| Compound | Space group | System | Theory | Remark | Result |
|---|---|---|---|---|---|
| SiH2I2 precursor or reactant on a fluorinated monoclinic ZrO2(-111) surface with 18.0 fluorine atoms per nm² | - | coverage 0.75 per nm², intact | r²SCAN+rVV10 | the surface is metastable, as it has a lower form | net charge of the adsorbed species by Bader partitioning 0.08 e; ΔE_vac on adsorption -0.29 eV |
| gas-phase reaction ZnH(NEtMe) → Zn + HNEtMe | - | - | transition-state theory on r²SCAN-D4//PBE0-D3(BJ) | not checked against measurements | common logarithm of the unimolecular rate coefficient in the high-pressure limit (s⁻¹), 200 °C -11.6; common logarithm of the unimolecular rate coefficient in the high-pressure limit (s⁻¹), 300 °C -7.2; common logarithm of the unimolecular rate coefficient in the high-pressure limit (s⁻¹), 400 °C -4.1 |
| gaseous Hf(CH2Ph)Cl3 | - | name: (benzyl)trichlorohafnium | binary-encounter-Bethe (BEB) theory on Hartree-Fock orbitals with an ωB97M-V threshold | not checked against measurements; Hartree-Fock's electronic state may differ from DFT's | electron-impact ionization rate constant (Maxwellian EEDF, T_e = 2 eV) 6.6e-16 m³/s; electron-impact ionization rate constant (Maxwellian EEDF, T_e = 3 eV) 5.3e-15 m³/s; electron-impact ionization rate constant (Maxwellian EEDF, T_e = 5 eV) 3.5e-14 m³/s; electron-impact ionization rate constant (Maxwellian EEDF, T_e = 10 eV) 1.8e-13 m³/s |
| Ni2Al3 | P-3m1 | missing Ni atom | r2SCAN | this method missed its lab check on diffusion in compounds | in-plane migration energy E_m (⊥ c) 2.59 eV; basal-plane diffusion activation energy Q, E_f + E_m, stoichiometric composition at 300 °C 3.41 eV; migration barrier along c 2.72 eV; Q∥c (formation plus migration), stoichiometric crystal at 300 °C 3.54 eV |
| amorphous SiO2 surface bearing 4.1 OH groups per nm² | - | reaction O-H* + MoO2Br2 → O-MoO2Br* + HBr, 1.45 nm² cell, gas at 10 Pa | transition-state theory on rev-vdW-DF2//r²SCAN+rVV10 | this method missed its lab check on sticking probabilities; one patch of a glass that a learned potential made; the slab has a lower form | lg(r_net / s⁻¹) per site, competing pathways excluded, T = 150 °C -2.6; lg(r_net / s⁻¹) per site, competing pathways excluded, T = 250 °C -2.4; lg(r_net / s⁻¹) per site, competing pathways excluded, T = 350 °C -2.2; lg(r_net / s⁻¹) per site, competing pathways excluded, T = 450 °C -2.1 |
| (10-10)-oriented wurtzite ZnO with H adsorbed on its bare surface to an areal density of 17.9 nm⁻² | - | 1.34 nm² cell | HSE06//r²SCAN+rVV10 | a rebuilt layer, which a real surface needn't reach | modification-induced vacuum level shift, measured against the potential deep inside the slab 0.07 eV |
| ordered InAs0.25P0.75 | P-43m | interstitial Zn atom, an ordered alloy | r²SCAN+rVV10 with HSE06 band edges | a lower state may be missing; a further charge may be stable | highest stable charge state 2 e; lowest charge state that is stable 0.00 e |
| SiHCl3(ads) on Ir(111) | - | - | detailed balance with unit sticking on rev-vdW-DF2 | this method missed its lab check on binding energies; some starts fell apart, so it may be short-lived | log10 of the desorption rate constant in s⁻¹ at 200 °C 11.6; log10 of the desorption rate constant in s⁻¹ at 300 °C 12.2; log10 of the desorption rate constant in s⁻¹ at 400 °C 12.7 |
| Mo on Ni's site in amorphous Ni50Ta50 | - | mean over sites | PBEsol on r²SCAN geometries | not checked against measurements; a learned potential made the glass; only 1 site gave a value; sites were chosen for an easy hop of the host's atom | E_m (hop into adjacent Ni vacancy) 2.29 eV |
| W_Ga with added H near the a-Al2O3/a-InGa3Zn2O8 interface | - | 6.3 Å into the amorphous InGa3Zn2O8 from interface 1 | HISS | one site in one model; includes a wider rearrangement of the stack; an unsure charge correction; not checked against measurements | H binding energy at fixed charge state q = +3 (free-atom reference, positive = bound) 4.63 eV; binding energy of H relative to a free H atom (positive if bound), Fermi level at the VBM of amorphous InGa3Zn2O8 7.34 eV; E_b(H) at E_F = midgap of a-InGa3Zn2O8 (vs. free H atom, E_b > 0 means bound) 5.43 eV; binding energy E_b referenced to an isolated H atom, positive for a bound state, for the Fermi level at the conduction band minimum of amorphous InGa3Zn2O8 3.09 eV |
| fcc Cu Σ11 (113)[1-10] symmetric tilt GB with Ru at the boundary | - | 1.18 solute atoms per nm² | RPBE | the same calculation in r2SCAN missed its lab check; the solute's site lies off the boundary plane | impurity segregation energy at its preferred segregation site, relative to its preferred site in bulk copper (negative if bound) 0.03 eV |
| OH/H-terminated GaN(10-10) (one OH per surface Ga, one H per surface N) | - | etch step *Ga + *NH2 + HF(g) → *Ga-F + NH3(g) (HF turning NH2 into NH3; once the site has reacted with 1 HF), 0.99 nm² cell | RPBE//r²SCAN+rVV10 | not checked against measurements; a higher saddle may lie on the way; the saddle covers only a later part of the step | forward barrier from the adsorbed state 1.05 eV; transition-state energy relative to the separated reactants 0.78 eV |
| CH2CHO* + O* → CHCHO* + OH* step on the (110) surface of W | - | - | optB88-vdW//rev-vdW-DF2 | not checked against measurements | ΔE_rxn (species adsorbed separately) 0.80 eV |
| amorphous In-Zn oxide (In:Zn = 1:2) | - | O atom (bonded to 2 In and 2 Zn; 2.92 Å from the defect) at interstitial H (charge -1; as H on metal; nearest metals Zn at 1.6 Å, In at 1.9 Å, Zn at 2.7 Å, Zn at 2.8 Å and Zn at 2.8 Å) | HSE06 on r²SCAN geometries | such values missed their lab check; a learned potential made the glass; the structure isn't a minimum in HSE06; usually not the lowest form at this charge | ¹⁷O QCC (C_Q) 1.96 MHz |
| Si(100)-(2×1):H with one H per dimer atom | - | etch step (*Si)2(*SiH)SiF + HF(g) + H2O(g) → (*Si)2SiF2 + *SiH2 + H2O(g) (HF breaking the Si-Si dimer bond, with H2O as the proton's relay; biaxially strained by +2%), 1.23 nm² cell | HSE06-D3(BJ)//r²SCAN+rVV10 with a ωB97M-V cluster correction | r2SCAN+rVV10 missed its lab check on barriers; a higher saddle may lie on the way; the saddle covers only part of the step | forward barrier from the adsorbed state 1.03 eV; transition-state energy relative to the separated reactants 0.29 eV; reverse activation barrier with respect to the adsorbed final state 2.16 eV |
| dissociative electron capture by gaseous C2F3 to give CF2C + F⁻ | - | parent molecule: trifluorovinyl radical | r²SCAN-D4//ωB97X-D3(BJ) | not checked against measurements | 0 K thermochemical threshold energy 1.63 eV |
| amorphous In-Zn oxide (In:Zn = 1:3) | - | O atom (neighbours Zn at 1.96 Å (which has 4 O), Zn at 2.01 Å (4 O), Zn at 2.04 Å (4 O), In at 2.27 Å (5 O); 2.68 Å from the defect) at interstitial H (charge 0; as H on metal; nearest metals Zn at 1.7 Å, Zn at 2.1 Å, Zn at 2.8 Å, Zn at 3.0 Å and Zn at 3.1 Å) | LAK on r²SCAN geometries | a learned potential made the glass; the structure isn't a minimum in HSE06; this form is never the stable one in HSE06 | one-third of the trace of the ¹⁷O hyperfine tensor -30.2 MHz; principal ¹⁷O HFCC (smallest in magnitude) -17.5 MHz; ¹⁷O hyperfine principal value (intermediate in magnitude) -17.8 MHz; ¹⁷O HFC tensor principal value of greatest magnitude -55.3 MHz |
| H-terminated Si0.5Ge0.5(001)-(2×1), pseudomorphically strained to Si (−2.0%) | - | reaction Si3H8(g) + H* → SiH3* + Si2H6(g) (exchange with a surface group; the molecule's Si atom gives one of its own H atoms to the leaving group, and takes the surface's) at a surface Si atom, 2.36 nm² cell | transition-state theory on HSE06-D3(BJ)//r²SCAN+rVV10 | not checked against measurements; a higher saddle may lie on the way; one random arrangement of the alloy | log10 of the rate constant in s⁻¹ from the adsorbed state at 800 °C 3.4; log10 of the rate constant in s⁻¹ from the adsorbed state at 1000 °C 4.9 |
| bare TiO2 anatase (101) surface | - | C atom (in C5HF6O2; bonded to 3 F and C; one of 2 alike) of reacted hexafluoroacetylacetone (enol) (split into C5HF6O2 (on Ti) and H (on O)), coverage 0.86 per nm² | PBEsol ΔSCF on r²SCAN+rVV10 geometries | not checked against measurements; other products may be lower | shift in C 1s binding energy from that of C bonded to 3 F and C in hexafluoroacetylacetone vapor (1.32, 1.34, 1.35 and 1.54 Å from its non-hydrogen neighbors) -1.15 eV |
| a free-standing (100) film of 6 cation layers cut from polar orthorhombic (Pca21) Hf0.5Zr0.5O2 | - | polar axis c, Hf and Zr in alternate planes, with 1 H2O taken up on each face per 26 Å² cell | r²SCAN+rVV10 | the same calculation in HSE06 missed its lab check; sensitive to the arrangement of H; the k-mesh can miss a band edge | ionization energy from the bulk VBM at the positive polar surface 7.08 eV; depth of the bulk valence band maximum below the vacuum level of the negative polar face 7.29 eV |
| O vacancy with added 2 H near the interface of amorphous SiO2 on amorphous InGaZnO4 (model 2) | - | 3.2 Å into the amorphous InGaZnO4 from interface 1 | HSE06 | one site in one model; the passivant doesn't stay bonded at the defect; the defect moves or rebonds away from this site; an unsure charge correction; its depth differs with its charge; not checked against measurements | total binding energy with respect to 2 isolated H atoms (positive = stable), Fermi level at the a-InGaZnO4 conduction band edge 5.65 eV |
| aqueous Si(GeH3)(OH)2-GeH3 + HF reaction (Si–Ge cleavage, SiGe cluster model) | - | 3 further explicit waters, etchant at 1 mol/L, associative path | ωB97M-V/SMD//B3LYP-D4 | this method missed its lab check | electronic energy change on forming the reactant complex from the isolated reactants -32.6 kJ/mol; ΔE_elec of TS1 (Si–F formation, 2 H transfers) vs. separated reactants -2.7 kJ/mol; electronic energy ΔE of the first intermediate (an adduct) with the separated reactants as zero -18.8 kJ/mol; ΔE_elec of INT2 (bond broken, new group on the center) vs. separated reactants -17.4 kJ/mol; electronic energy of the third transition state (hydrogen transfer) with respect to the separated reactants -16.6 kJ/mol; ΔE_el(separated reactants → product complex) -147.7 kJ/mol |
| AlN(0001) with 0.75 ML NH2 + 0.25 ML NH3 on the surface Al atoms | - | reaction N-H* + Ru(PhEt)(Et-chd) → N-Ru(Et-chd)(PhEt·H)* (Ru(PhEt)(Et-chd) = (1-ethyl-1,4-cyclohexadiene)(ethylbenzene)ruthenium), 1.00 nm² cell | r²SCAN+rVV10 | this method missed its lab check on barriers; a lower path may exist; crowded by its periodic images; the polar slab has an unscreened field | activation energy E_a referenced to the adsorbed state 3.06 eV; transition-state energy relative to the separated reactants 2.14 eV |
| a-InGaZnO4 obtained at a quenching rate of 3 K ps⁻¹ | - | Ga atom (with a share of the trapped electrons; neighbours O at 1.86, 1.88 and 2.18 Å; nearest metal Zn at 2.44 Å; 1.67 Å from the defect) at an O vacancy holding one H (charge -1; as H on metal; the missing O was bonded to 1 In, 1 Ga and 2 Zn; nearest metals Ga at 1.7 Å, Zn at 1.9 Å, In at 2.4 Å, Zn at 2.5 Å and Ga at 3.5 Å) | r²SCAN ΔSCF | not checked against measurements; a learned potential made the glass; it may ionize in a larger cell; metals trap two of the electrons, and in HSE06 such forms are almost never as stable as charge +1; without the cell's charged background, about 0.2 eV higher per unit of positive charge | core-electron binding energy shift ΔCEBE of Ga 2p from the Ga mean in the defect-free film -0.91 eV |